Calculated properties

At the LDA level, BaMgSe2 [Cm] shows a volume of 26 Å³ per atom.
At the SOGGA11 level, Cs2Sn2PSb [P3m1] shows a volume of 40 Å³ per atom.
According to PET-OMat-S (machine-learned potential), orthorhombic Hg4CdSe2Te3 [No. 44] has a volume of 34 Å³ per atom.
According to r²SCAN, trigonal Mg2STe [No. 156] (+0.75% biaxial strain in the (0001) plane) has a volume of 28 Å³ per atom.